Zr6ON [P-31c] by anisotropic Eliashberg theory in r2SCAN => anisotropic Migdal–Eliashberg critical temperature Tc calculated with r²SCAN 0.0 K
Ti-Nb-Ga compound TiNbGa [P63/mmc] by DFT (r2SCAN) => room-temperature resistivity 27 μΩ-cm
potassium bismuth copper sulfide (KBiCu2S3) [P-1] by DFT (r2SCAN) => density ρ 4.99 g cm⁻³, signed distance to the hull of all other phases (positive above) 35 meV/atom, cohesive energy (E_coh) 3.42 eV per atom
Ti2InN [P63/mmc] by DFT (r2SCAN) => cell volume per atom 14 Å³ per atom
CaGeTe2 [Pm] by hybrid DFT (HSE06) => net magnetization 0.0 Bohr magnetons per atom
Al4Se3S2 [C2/m] by DFT (r2SCAN) => intrinsic London penetration depth from r²SCAN, with any correction for spin-orbit coupling 59 nm, ξ_clean (r²SCAN, incl. spin-orbit coupling correction, if any) 3301 nm, λep⟨(ħω)²⟩ in r²SCAN, including any correction for spin–orbit coupling 194 meV², logarithmic average phonon frequency ω_log in r2SCAN, including any spin-orbit correction 17.9 meV
hafnium copper nitride (Hf3CuN) [Cmcm] by Boltzmann equation in r2SCAN => fraction of the phonon thermal conductivity carried by interband tunneling at 300 K (r2SCAN BTE) 1.21 %, average phonon linewidth-to-frequency ratio at 300 K from the Boltzmann transport equation with r2SCAN 0.58 %
indium gallium telluride (InGaTe) [Imma] by DFT (r2SCAN) => G-modulus 13 GPa, elastic modulus (E) 34 GPa
LaZnSn [P63/mmc], (10-13) surface by r2SCAN+rVV10 => E_surf 1.2 J/m2
DyICl2 [C2/m], window: 120 400 by HSE06+D3 => HSE06 Raman efficiency of the most intense line between 120 and 400 cm⁻¹ 113.0 10⁻⁹ per cm and steradian, HSE06 differential Raman cross section per unit volume summed over all non-LO lines between 120 and 400 cm⁻¹ 237.5 10⁻⁹ per cm and steradian, area of the most intense Raman band in the 120–400 cm⁻¹ range as a percentage of the full-spectrum area (HSE06) 29 %, highest Γ-point phonon frequency without LO–TO splitting (HSE06) 261 1/cm
RbBi2 [Fd-3m] by r2SCAN+rVV10 => net magnetization 0.0 Bohr magnetons per atom
MgCdO2 [R-3m] by r2SCAN, without spin-orbit coupling, at 300 K => electron density-of-states effective mass 0.26 mₑ, hole density-of-states effective mass 10.63 mₑ
barium gallium oxide (Ba3GaO5) [I4/mcm] by DFT (r2SCAN) => net magnetization 0.1 Bohr magnetons per atom
Gd3AlO [P4/mbm] by DFT (r2SCAN) => maximum atomic magnetic moment μ_max 7.08 μ_B, magnetic polarization J 2.39 T, unsigned degree of spin polarisation at EF 28 %, ferromagnetic stabilization energy relative to the lowest competing magnetic order 5 meV per magnetic atom
lead yttrium telluride (PbY2Te4) [Pnma] by hybrid DFT (HSE06) => cell volume per atom 34 Å³ per atom
Gd2ICl5 [Pm] by Boltzmann equation in the hybrid HSE06+D3 => ratio of coherences' conductivity κC to total lattice thermal conductivity at 300 K (Boltzmann equation, HSE06) 13.58 %, phonon ⟨Γ/ω⟩ at 300 K (HSE06, BTE) 3.63 %